DFT results

* (001) Mg3CuGa3 surface in C2/m: r2SCAN work function 4.0 eV
* Hf2CuSi4 in Cmcm: r2SCAN compression modulus 140 GPa
* ZnNi9O10 in P-1: r2SCAN+U heat of formation -1.3 eV atom⁻¹
* Li3AuTl2 in P4/mmm: r2SCAN heat of formation -0.3 eV atom⁻¹
* TiGeSb in P4/nmm: r2SCAN+rVV10 ρ 7.20 g/cm^3, signed distance to the hull of all other phases (positive above) -23 meV atom⁻¹, E_coh 4.41 eV atom⁻¹, density of states at the Fermi energy 0.40 per eV per atom
* Na3RhF6 in Fm-3m: r2SCAN+rVV10 heat of formation -2.5 eV atom⁻¹
* SrMg2UN4 in I-42m: r2SCAN heat of formation -1.0 eV atom⁻¹
* Zn3Al2Te6 in C2: r2SCAN heat of formation -0.6 eV atom⁻¹